Computed values

[rev-vdW-DF2] InSbSeTe₂ in R3m: configurational energy relative to the ordered R3̄m structure containing 33% unlike pairs = -4.405 meV per atom